First-principles data

Calculations on the gas-phase dissociative electron attachment e⁻ + In(vinyl)2 → In(vinyl)⁻ + C2H3 with CCSD(T)//ωB97X-D3(BJ) (remark: not checked against measurements) yield a thermochemical onset at 0 K of 1.11 eV.